Relaxed structures from a DFT study of one H2 molecule in amorphous GeO2

They can include metastable forms, forms that only their symmetry keeps from distorting, and reference structures, such as a clean host or a free molecule. Many lattices were held, and may come from another functional. Learned potentials proposed many of the starting structures, and made any amorphous part.

A cell of the film with one added H2 (36 Ge, 2 H and 72 O atoms), relaxed in r2SCAN+rVV10:
110
Lattice="12.3282 -0.2045 -0.2751 -0.2056 11.8077 -0.1257 -0.2774 -0.1251 11.403" pbc="T T T"
H 6.207 5.432 -0.073
O 7.571 10.128 -0.08
O 10.758 0.058 0.078
O 0.969 1.553 0.233
O 3.472 6.532 0.179
O 7.388 1.303 0.427
O 5.701 8.147 0.351
H 6.34 5.127 0.597
Ge 7.399 8.486 0.569
O 11.247 3.22 0.731
Ge 10.08 4.514 0.687
O 0.743 10.689 0.866
Ge 1.322 9.063 0.967
O 4.681 2.935 1.115
O 0.819 5.738 1.122
Ge 4.206 7.79 1.188
O 8.596 3.829 1.342
O 3.039 9.114 1.366
Ge 0.268 2.468 1.573
O 10.482 5.979 1.615
Ge 10.526 0.213 1.836
Ge 8.043 2.213 1.775
Ge 12.15 6.401 2.01
O 0.293 8.293 2.203
O 7.995 8.344 2.183
O 10.393 10.353 2.221
O 11.951 1.068 2.425
O 1.553 3.291 2.368
O 9.188 1.108 2.491
O 4.797 0.32 2.577
Ge 5.08 2.071 2.597
O 4.748 7.489 2.825
O 3.033 5.465 2.914
O 6.772 2.402 2.956
Ge 1.634 4.624 3.517
Ge 8.913 7.875 3.592
O 5.767 5.014 3.748
O 0.265 5.712 3.743
O 5.932 9.903 3.696
Ge 4.368 6.113 3.843
O 10.624 8.203 3.796
Ge 11.089 9.922 3.77
O 4.133 2.779 3.878
O 8.6 6.167 3.872
Ge 4.73 11.157 3.913
O 0.483 10.132 4.283
O 3.253 10.326 4.367
O 1.957 0.921 4.53
Ge 7.111 5.693 4.657
O 10.325 11.188 4.746
O 8.28 8.915 4.883
Ge 2.847 2.364 4.992
Ge 6.538 8.923 5.024
Ge 1.781 11.073 4.963
O 1.848 3.796 5.06
O 6.19 7.179 5.085
O 5.52 0.44 5.29
O 3.597 6.408 5.404
O 7.607 4.623 5.941
Ge 10.773 -0.174 6.538
O 5.864 9.599 6.492
O 3.537 2.075 6.578
O 1.751 10.887 6.713
O -0.04 0.957 6.848
Ge 5.063 1.214 6.782
O 4.939 4.423 6.891
Ge 4.159 5.988 7.012
O 9.532 0.904 7.187
O 6.49 2.177 7.175
Ge 6.577 3.94 7.208
O 10.521 10.061 7.198
O 3.285 8.537 7.304
Ge 4.994 8.722 7.746
O 1.179 3.415 7.819
O 9.855 3.772 7.805
O 5.38 7.01 7.79
Ge 1.969 9.547 7.839
O 4.597 0.073 8.034
O 2.797 5.753 8.062
O 0.453 8.723 8.118
Ge 0.574 1.825 8.249
O 9.136 6.568 8.288
Ge 9.907 2.116 8.414
Ge 11.457 9.45 8.546
O 7.943 9.147 8.647
O 7.27 4.511 8.712
Ge 8.982 4.904 8.841
Ge 2.173 4.359 8.908
O 1.949 1.172 9.058
O 11.511 1.799 9.061
O 7.212 0.006 9.213
Ge 3.314 0.114 9.249
O 5.267 9.535 9.266
O 2.514 10.293 9.339
Ge 8.904 7.888 9.417
Ge 6.876 10.168 9.619
O -0.245 11.127 9.561
O 10.508 8.57 9.718
O 8.767 2.219 9.755
O 5.83 2.562 9.857
O 3.344 3.597 9.969
O 1.028 5.166 9.961
Ge 7.207 1.503 10.115
O 9.651 4.966 10.455
O 3.971 0.716 10.752
Ge 4.341 2.443 10.814
O 8.105 7.351 10.894
O 0.89 7.937 10.917
Ge 1.475 6.282 11.203
Ge -0.135 -0.098 11.33

A cell of the film with one added H2 (36 Ge, 2 H and 72 O atoms), relaxed in r2SCAN+rVV10:
110
Lattice="12.3282 -0.2045 -0.2751 -0.2056 11.8077 -0.1257 -0.2774 -0.1251 11.403" pbc="T T T"
O 7.527 10.106 -0.056
O 10.752 0.054 0.075
O 0.958 1.559 0.237
O 3.452 6.507 0.196
O 7.392 1.302 0.435
O 5.719 8.028 0.35
Ge 7.397 8.453 0.574
Ge 10.076 4.521 0.686
O 11.218 3.204 0.757
Ge 1.33 9.063 0.95
O 0.745 10.687 0.854
O 4.693 2.955 1.111
O 0.79 5.729 1.118
Ge 4.199 7.77 1.185
O 8.564 3.851 1.294
O 3.055 9.12 1.322
Ge 0.256 2.468 1.583
O 10.474 5.98 1.628
Ge 10.516 0.215 1.831
Ge 8.042 2.236 1.772
Ge 12.144 6.409 2.012
O 0.308 8.295 2.195
O 7.982 8.326 2.194
O 10.374 10.355 2.219
O 11.951 1.051 2.424
O 1.538 3.297 2.375
O 9.19 1.131 2.487
O 4.806 0.339 2.575
Ge 5.084 2.092 2.597
O 4.709 7.509 2.84
O 3.029 5.458 2.92
O 6.777 2.422 2.959
Ge 1.623 4.63 3.525
Ge 8.916 7.873 3.597
O 5.939 9.918 3.696
O 5.761 5.027 3.753
O 0.269 5.737 3.752
Ge 4.357 6.119 3.849
O 10.628 8.204 3.785
Ge 11.087 9.927 3.761
O 4.129 2.79 3.877
O 8.604 6.167 3.894
Ge 4.737 11.172 3.908
H 10.409 3.087 3.99
H 10.375 3.828 4.083
O 0.482 10.137 4.27
O 3.257 10.337 4.351
O 1.955 0.926 4.522
Ge 7.104 5.702 4.665
O 10.327 11.191 4.741
O 8.285 8.919 4.883
Ge 2.842 2.369 4.988
Ge 6.542 8.935 5.022
Ge 1.782 11.076 4.951
O 1.839 3.798 5.064
O 6.186 7.193 5.079
O 5.522 0.448 5.293
O 3.59 6.403 5.412
O 7.592 4.638 5.956
Ge 10.774 -0.17 6.534
O 5.87 9.607 6.495
O 3.532 2.076 6.573
O 1.753 10.889 6.701
O -0.04 0.961 6.843
Ge 5.061 1.223 6.783
O 4.928 4.423 6.922
Ge 4.153 5.992 7.022
O 9.531 0.906 7.18
O 6.487 2.186 7.182
Ge 6.572 3.949 7.227
O 10.52 10.065 7.195
O 3.287 8.544 7.297
Ge 4.994 8.728 7.742
O 1.181 3.419 7.812
O 9.852 3.775 7.797
O 5.379 7.016 7.786
Ge 1.97 9.553 7.833
O 4.597 0.082 8.036
O 2.789 5.765 8.072
O 0.454 8.731 8.113
Ge 0.572 1.831 8.244
O 9.14 6.573 8.288
Ge 9.903 2.119 8.407
Ge 11.457 9.458 8.542
O 7.277 4.515 8.727
O 7.935 9.145 8.669
Ge 8.991 4.908 8.843
Ge 2.171 4.361 8.906
O 1.944 1.176 9.058
O 11.508 1.805 9.054
O 7.207 0 9.233
Ge 3.311 0.122 9.248
O 5.255 9.532 9.271
O 2.511 10.3 9.333
Ge 8.91 7.888 9.422
Ge 6.862 10.162 9.638
O -0.249 11.135 9.558
O 10.513 8.575 9.716
O 8.767 2.216 9.75
O 5.837 2.569 9.866
O 3.345 3.595 9.96
O 1.018 5.149 9.964
Ge 7.209 1.503 10.124
O 9.685 4.966 10.447
O 3.967 0.722 10.753
Ge 4.342 2.447 10.813
O 8.133 7.344 10.908
O 0.886 7.926 10.908
Ge 1.459 6.269 11.205
Ge -0.139 -0.095 11.329

A cell of the film with one added H2 (36 Ge, 2 H and 72 O atoms), relaxed in r2SCAN+rVV10:
110
Lattice="12.3282 -0.2045 -0.2751 -0.2056 11.8077 -0.1257 -0.2774 -0.1251 11.403" pbc="T T T"
O 7.539 10.106 -0.052
O 10.748 0.065 0.079
O 0.961 1.554 0.237
O 3.455 6.514 0.194
O 7.395 1.301 0.439
O 5.718 8.04 0.351
Ge 7.399 8.453 0.577
Ge 10.079 4.523 0.681
O 11.222 3.208 0.784
O 0.724 10.677 0.869
Ge 1.328 9.06 0.968
O 4.683 2.943 1.109
O 0.799 5.715 1.108
Ge 4.2 7.776 1.186
O 8.563 3.862 1.292
O 3.055 9.125 1.331
Ge 0.265 2.463 1.586
O 10.475 5.989 1.609
Ge 10.509 0.232 1.835
Ge 8.039 2.248 1.769
Ge 12.15 6.389 2.004
O 0.327 8.272 2.217
O 7.978 8.317 2.197
O 10.328 10.371 2.227
O 11.96 1.043 2.424
O 1.558 3.28 2.373
O 9.204 1.172 2.495
O 4.795 0.337 2.581
Ge 5.08 2.088 2.598
O 4.715 7.508 2.839
O 3.024 5.471 2.923
O 6.772 2.426 2.956
Ge 1.631 4.615 3.521
Ge 8.921 7.88 3.601
O 5.775 5.031 3.748
O 0.245 5.682 3.731
O 5.933 9.916 3.7
Ge 4.367 6.115 3.844
O 10.632 8.22 3.792
Ge 11.073 9.948 3.756
O 4.138 2.801 3.88
O 8.616 6.174 3.901
Ge 4.73 11.169 3.914
O 0.474 10.209 4.178
O 3.254 10.334 4.369
O 1.974 0.936 4.54
Ge 7.115 5.707 4.667
O 10.317 11.194 4.758
O 8.288 8.93 4.883
Ge 1.771 11.079 4.944
Ge 2.861 2.377 5.002
Ge 6.545 8.939 5.027
O 1.853 3.803 5.07
O 6.196 7.196 5.086
O 5.524 0.454 5.289
O 3.611 6.402 5.412
H 1.495 7.756 5.467
H 0.793 7.765 5.723
O 7.603 4.631 5.95
O 5.878 9.611 6.501
Ge 10.776 -0.181 6.552
O 3.552 2.09 6.587
O 1.695 10.851 6.687
Ge 5.073 1.218 6.787
O -0.049 0.968 6.851
O 4.944 4.424 6.916
Ge 4.171 5.992 7.024
O 9.53 0.882 7.214
O 6.499 2.179 7.189
Ge 6.584 3.943 7.223
O 10.544 10.045 7.196
O 3.3 8.54 7.294
Ge 5.003 8.73 7.749
O 1.183 3.417 7.813
O 9.85 3.762 7.796
O 5.393 7.018 7.793
Ge 1.964 9.527 7.82
O 4.59 0.064 8.02
O 2.802 5.761 8.066
O 0.458 8.703 8.157
Ge 0.572 1.831 8.251
O 9.145 6.572 8.288
Ge 9.906 2.112 8.422
Ge 11.464 9.448 8.562
O 7.282 4.513 8.725
O 7.939 9.147 8.671
Ge 8.997 4.905 8.838
Ge 2.175 4.363 8.902
O 1.949 1.169 9.048
O 11.514 1.812 9.068
O 7.201 0.001 9.237
Ge 3.31 0.107 9.239
O 5.26 9.532 9.278
O 2.508 10.287 9.316
Ge 8.909 7.885 9.425
Ge 6.867 10.163 9.643
O -0.254 11.135 9.567
O 10.508 8.574 9.732
O 8.768 2.216 9.763
O 5.834 2.569 9.87
O 1.022 5.166 9.949
O 3.335 3.592 9.968
Ge 7.207 1.504 10.128
O 9.7 4.956 10.438
O 3.971 0.711 10.741
Ge 4.335 2.439 10.809
O 8.125 7.337 10.906
O 0.88 7.929 10.923
Ge 1.462 6.273 11.201
Ge -0.144 -0.098 11.339

A cell of the film with one added H2 (36 Ge, 2 H and 72 O atoms), relaxed in r2SCAN+rVV10:
110
Lattice="12.3282 -0.2045 -0.2751 -0.2056 11.8077 -0.1257 -0.2774 -0.1251 11.403" pbc="T T T"
O 7.539 10.098 -0.043
O 10.759 0.042 0.086
O 0.966 1.55 0.246
O 3.464 6.5 0.205
O 7.405 1.288 0.446
O 5.731 8.021 0.362
Ge 7.409 8.446 0.589
Ge 10.084 4.512 0.709
O 11.229 3.197 0.769
O 0.755 10.679 0.865
Ge 1.34 9.055 0.961
O 4.702 2.939 1.125
O 0.803 5.72 1.13
Ge 4.211 7.764 1.195
O 8.578 3.837 1.326
O 3.065 9.112 1.334
Ge 0.266 2.457 1.594
O 10.488 5.97 1.647
Ge 10.527 0.204 1.843
Ge 8.051 2.22 1.786
O 0.321 8.287 2.208
O 7.991 8.317 2.21
O 10.385 10.344 2.232
Ge -0.169 6.604 2.301
O 11.963 1.038 2.434
O 1.548 3.283 2.387
O 9.204 1.121 2.502
O 4.812 0.32 2.59
Ge 5.092 2.071 2.609
O 4.719 7.497 2.849
O 3.042 5.442 2.927
O 6.784 2.4 2.973
Ge 1.637 4.616 3.536
Ge 8.924 7.859 3.613
O 5.945 9.902 3.713
O 5.772 5.013 3.764
O 0.286 5.727 3.765
O 10.635 8.194 3.803
Ge 11.093 9.917 3.778
O 4.139 2.772 3.89
Ge 4.368 6.105 3.857
O 8.612 6.153 3.907
Ge 4.742 11.155 3.926
H 10.523 3.003 4.042
H 10.581 3.718 4.255
O 0.487 10.125 4.292
O 3.262 10.322 4.367
O 1.96 0.913 4.534
Ge 7.113 5.687 4.679
O 10.33 11.184 4.752
O 8.293 8.904 4.901
Ge 2.852 2.353 5.001
Ge 6.55 8.92 5.04
Ge 1.788 11.065 4.967
O 1.851 3.785 5.076
O 6.193 7.178 5.095
O 5.53 0.431 5.309
O 3.598 6.391 5.42
O 7.601 4.621 5.969
Ge 10.778 -0.177 6.545
O 5.878 9.593 6.512
O 3.54 2.06 6.587
O 1.765 10.88 6.717
Ge 5.069 1.207 6.799
O -0.031 0.947 6.857
O 4.935 4.41 6.929
Ge 4.161 5.98 7.03
O 9.538 0.903 7.19
O 6.494 2.173 7.198
Ge 6.578 3.936 7.24
O 10.523 10.058 7.207
O 3.293 8.531 7.312
O 1.19 3.405 7.827
O 9.861 3.768 7.819
O 5.386 7.002 7.799
Ge 5.001 8.714 7.759
Ge 1.977 9.541 7.845
O 4.606 0.069 8.055
O 2.797 5.751 8.081
O 0.459 8.721 8.121
Ge 0.582 1.816 8.258
O 9.146 6.559 8.307
Ge 9.913 2.11 8.421
Ge 11.463 9.449 8.551
O 7.279 4.503 8.742
O 7.943 9.133 8.682
Ge 2.182 4.348 8.919
Ge 8.993 4.895 8.865
O 1.955 1.163 9.073
O 11.518 1.792 9.067
O 7.216 -0.013 9.243
Ge 3.319 0.105 9.266
O 5.262 9.519 9.287
O 2.517 10.283 9.349
Ge 8.92 7.878 9.437
O -0.241 11.125 9.568
O 10.522 8.567 9.726
Ge 6.87 10.15 9.651
O 8.775 2.205 9.763
O 5.844 2.554 9.881
O 3.354 3.581 9.976
O 1.029 5.14 9.976
Ge 7.217 1.49 10.135
O 9.683 4.955 10.47
O 3.975 0.706 10.771
Ge 4.349 2.432 10.827
O 8.146 7.336 10.925
O 0.895 7.917 10.92
Ge 1.47 6.261 11.215
Ge -0.132 -0.105 11.339

A cell of the film with one added H2 (36 Ge, 2 H and 72 O atoms), relaxed in r2SCAN+rVV10:
110
Lattice="12.3282 -0.2045 -0.2751 -0.2056 11.8077 -0.1257 -0.2774 -0.1251 11.403" pbc="T T T"
O 7.553 10.067 -0.062
O 10.725 0.001 0.11
H 2.18 3.616 0.142
O 3.456 6.465 0.199
O 0.931 1.526 0.331
O 5.732 7.996 0.321
O 7.449 1.222 0.466
Ge 7.411 8.415 0.567
Ge 10.071 4.484 0.722
O 11.208 3.167 0.85
H 2.573 3.773 0.753
O 0.727 10.638 0.885
Ge 1.337 9.024 0.953
O 4.753 2.95 1.078
O 0.773 5.678 1.117
Ge 4.21 7.752 1.152
O 8.556 3.817 1.328
O 3.069 9.104 1.284
O 10.476 5.954 1.645
Ge 0.219 2.404 1.696
Ge 8.04 2.198 1.801
Ge 10.467 0.152 1.867
Ge 12.15 6.375 2.022
O 0.343 8.252 2.216
O 7.966 8.276 2.194
O 10.31 10.294 2.261
O 11.917 0.94 2.479
O 9.189 1.116 2.548
O 4.794 0.315 2.56
Ge 5.075 2.066 2.575
O 1.415 3.196 2.643
O 4.699 7.474 2.808
O 3.002 5.399 2.91
O 6.76 2.387 2.971
Ge 1.609 4.634 3.632
Ge 8.921 7.838 3.59
O 5.76 5.002 3.727
O 5.912 9.886 3.686
O 4.101 2.765 3.841
O 0.256 5.743 3.791
Ge 4.348 6.082 3.809
O 10.633 8.166 3.805
Ge 11.065 9.898 3.797
O 8.603 6.134 3.878
Ge 4.724 11.155 3.901
O 0.462 10.136 4.293
O 3.229 10.348 4.338
O 1.919 0.943 4.561
Ge 7.101 5.675 4.649
O 10.307 11.16 4.779
O 8.286 8.903 4.86
Ge 2.847 2.369 5.001
Ge 6.543 8.911 5.007
Ge 1.762 11.084 4.963
O 6.194 7.17 5.067
O 1.935 3.856 5.177
O 5.533 0.426 5.281
O 3.596 6.418 5.369
O 7.608 4.605 5.929
O 5.89 9.586 6.487
Ge 10.777 -0.196 6.566
O 3.557 2.054 6.572
O 1.766 10.888 6.714
Ge 5.085 1.203 6.776
O 4.955 4.424 6.85
O -0.033 0.928 6.875
Ge 4.163 5.982 6.972
O 9.544 0.883 7.222
O 6.5 2.177 7.178
Ge 6.588 3.94 7.212
O 10.535 10.04 7.228
O 3.302 8.542 7.286
Ge 5.01 8.709 7.733
O 1.193 3.382 7.811
O 9.864 3.745 7.821
O 5.382 6.995 7.765
Ge 1.993 9.55 7.839
O 4.62 0.069 8.036
O 2.78 5.753 7.997
O 0.48 8.728 8.137
Ge 0.592 1.801 8.269
O 9.196 6.538 8.313
Ge 9.935 2.096 8.441
Ge 11.483 9.446 8.573
O 7.285 4.521 8.711
O 7.968 9.103 8.667
Ge 2.222 4.341 8.854
Ge 9.003 4.878 8.866
O 1.953 1.16 9.113
O 11.539 1.788 9.089
O 7.249 -0.036 9.238
Ge 3.338 0.116 9.254
O 5.285 9.504 9.263
O 2.538 10.293 9.34
Ge 8.947 7.858 9.434
Ge 6.895 10.123 9.63
O -0.243 11.125 9.603
O 3.537 3.563 9.726
O 10.54 8.557 9.745
O 8.817 2.183 9.796
O 5.944 2.555 9.905
O 1.079 5.105 9.946
Ge 7.27 1.447 10.161
O 9.695 4.907 10.474
O 4.015 0.733 10.742
Ge 4.408 2.455 10.769
O 8.156 7.305 10.909
O 0.883 7.874 10.92
Ge 1.461 6.218 11.213
Ge -0.157 -0.125 11.382

A cell of the film with one added H2 (36 Ge, 2 H and 72 O atoms), relaxed in r2SCAN+rVV10:
110
Lattice="12.3282 -0.2045 -0.2751 -0.2056 11.8077 -0.1257 -0.2774 -0.1251 11.403" pbc="T T T"
O 10.702 0.103 0.041
O 7.524 10.139 -0.046
O 0.906 1.6 0.148
O 3.459 6.545 0.168
O 7.434 1.351 0.436
O 5.738 8.037 0.354
Ge 7.41 8.486 0.587
Ge 10.098 4.582 0.655
O 0.647 10.67 0.742
O 11.216 3.25 0.779
Ge 1.32 9.086 0.875
O 4.708 2.966 1.107
O 0.809 5.739 1.093
Ge 4.191 7.824 1.151
O 3.052 9.189 1.213
O 8.582 3.926 1.258
Ge 0.268 2.497 1.534
O 10.5 6.043 1.587
H 2.787 0.428 1.724
Ge 10.518 0.262 1.806
Ge 8.082 2.311 1.757
O 0.363 8.317 2.172
O 7.986 8.374 2.211
O 10.367 10.399 2.191
H 2.358 0.664 2.283
O 1.554 3.305 2.345
Ge -0.153 6.642 2.26
O 11.991 1.054 2.363
O 9.239 1.226 2.488
O 5.056 0.356 2.57
Ge 5.155 2.124 2.59
O 4.641 7.592 2.829
O 6.827 2.549 2.946
O 3.053 5.467 2.879
Ge 1.646 4.646 3.485
Ge 8.93 7.902 3.604
O 5.761 5.086 3.699
O 0.284 5.745 3.717
O 5.97 9.918 3.736
Ge 11.094 9.976 3.73
Ge 4.353 6.172 3.816
O 10.643 8.25 3.76
O 4.165 2.758 3.874
O 8.609 6.194 3.872
Ge 4.81 11.21 3.919
O 0.491 10.2 4.235
O 3.27 10.444 4.278
O 1.903 1.004 4.593
Ge 7.105 5.725 4.636
O 10.317 11.234 4.703
O 8.31 8.919 4.921
Ge 1.792 11.13 4.929
Ge 2.872 2.409 5
O 1.892 3.852 5.04
O 6.189 7.21 5.076
Ge 6.567 8.945 5.066
O 5.573 0.459 5.332
O 3.588 6.453 5.383
O 7.596 4.65 5.918
Ge 10.752 -0.146 6.503
O 5.878 9.618 6.529
O 3.567 2.114 6.581
O 1.791 10.908 6.673
O -0.049 0.957 6.832
Ge 5.088 1.25 6.804
O 4.942 4.459 6.855
Ge 4.149 6.017 6.987
O 10.483 10.073 7.135
O 9.515 0.935 7.15
O 6.506 2.225 7.2
Ge 6.579 3.99 7.206
O 3.284 8.555 7.308
O 1.193 3.422 7.774
O 9.82 3.814 7.752
O 5.37 7.027 7.785
Ge 4.988 8.738 7.767
Ge 1.964 9.576 7.812
O 2.791 5.764 8.039
O 4.605 0.112 8.055
O 0.436 8.769 8.072
Ge 0.562 1.844 8.221
O 9.133 6.616 8.276
Ge 9.888 2.16 8.364
Ge 11.431 9.493 8.487
O 7.265 4.573 8.709
O 7.916 9.167 8.677
Ge 8.985 4.947 8.819
Ge 2.179 4.36 8.877
O 1.937 1.198 9.037
O 11.494 1.867 9.013
O 7.207 0.022 9.241
Ge 3.299 0.142 9.245
O 5.24 9.552 9.292
O 2.483 10.324 9.321
Ge 8.91 7.921 9.423
O -0.315 11.202 9.476
Ge 6.85 10.187 9.649
O 8.762 2.26 9.715
O 10.511 8.622 9.688
O 5.836 2.583 9.866
O 3.351 3.607 9.945
O 1.029 5.145 9.941
Ge 7.219 1.533 10.12
O 9.722 4.996 10.404
O 3.943 0.741 10.758
Ge 4.343 2.462 10.809
O 8.158 7.38 10.923
O 0.87 7.918 10.859
Ge 1.469 6.276 11.172
Ge -0.2 -0.055 11.259
